Simulation summary

Formula; Symmetry; Method; Volume [Å³ per atom]
CsCrWCl6; Cm; r²SCAN+U+rVV10; 30.3